{"compound": "CoRuTa", "space_group": "P6₃/mmc", "system": "at 3 GPa", "method": "r2SCAN meta-GGA", "softest optical mode frequency at q = 0 (negative if unstable) [cm^-1]": 94.46}
{"compound": "Al₅Pt", "space_group": "P3̄m1", "system": "on the lattice of NiAl5", "method": "HSE06 hybrid DFT", "softest optical mode frequency at q = 0 (negative if unstable) [cm^-1]": 82.40}
{"compound": "Mg₃Pt₄Sb₄Y", "space_group": "P4̄3m", "method": "r2SCAN meta-GGA", "remark": "doubtful", "mean density of states in a window of roughly ±0.4 eV centred on E_F [states/eV per atom]": 0.340, "mixing energy relative to MgPtSb and YPtSb in the F4̄3m structure [meV atom⁻¹]": 24.45}
{"compound": "BBrMg₂N₂", "space_group": "C2/c", "method": "PBEsol+SOC", "remark": "without LO-TO splitting", "highest Γ-point phonon frequency [cm^-1]": 1731}
{"compound": "Sc₂Se₂Te", "space_group": "Immm", "system": "+1% biaxial strain in the (100) plane", "method": "HSE06 hybrid DFT", "calculated E_g [eV]": 1.46}
{"compound": "Mo₆NbW", "space_group": "Amm2", "method": "PET-OMAD-S (machine-learned potential)", "remark": "without LO-TO splitting", "highest Γ-point phonon frequency [cm^-1]": 262}
{"compound": "Al₃AsSb₂", "space_group": "P4̄m2", "method": "GGA-PBEsol", "m_e* [m₀]": 0.15}
{"compound": "CaO₆SiTe", "space_group": "P312", "method": "r2SCAN meta-GGA", "remark": "without LO-TO splitting", "highest Γ-point phonon frequency [cm^-1]": 755}
{"compound": "GaIn₅Rh₄Ru₂", "space_group": "I4mm", "system": "+3% uniaxial strain along [110], other dimensions held", "method": "GGA-PBEsol", "mean density of states in a window of roughly ±0.4 eV centred on E_F [states/eV per atom]": 0.458, "E(ε) − E(0) [meV atom⁻¹]": 10.50, "stress along the uniaxial loading direction (positive for tension) [GPa]": 6.843}
{"compound": "Ba₄MgZn", "space_group": "P4/mmm", "method": "HSE06 hybrid DFT", "calculated E_g [eV]": 0.00}
{"compound": "BaF₆Te", "space_group": "C2/m", "system": "on the lattice of SrTeF6", "method": "GGA-PBEsol", "average nearest-neighbor distance ⟨d_NN⟩ [angstrom]": 2.132, "mean distance d_avg of the 6 nearest atoms from the Ba site [angstrom]": 2.554}
{"compound": "AlO₃Si", "space_group": "P3̄1m", "method": "GGA-PBEsol", "static ε_r": 7.2}
{"compound": "AlCuV", "space_group": "P4/nmm", "method": "r2SCAN-L", "mean density of states in a window of roughly ±0.2 eV centred on E_F [states/eV per atom]": 0.491}
{"compound": "TiRh2NiB", "space_group": "P4/mmm", "method": "HSE06 hybrid DFT", "softest optical mode frequency at q = 0 (negative if unstable) [cm^-1]": 110.1}
{"compound": "chalcopyrite CuSe₂Tl", "method": "GGA-PBEsol", "remark": "without LO-TO splitting", "highest Γ-point phonon frequency [cm^-1]": 203}
{"compound": "LiBrF4", "space_group": "I-4", "method": "GGA-PBEsol", "softest optical mode frequency at q = 0 (negative if unstable) [cm^-1]": 100.3, "direction-averaged optical dielectric constant": 2.244, "isotropically averaged refractive index n(λ → ∞)": 1.498, "birefringence Δn (n_e − n_o)": -0.259}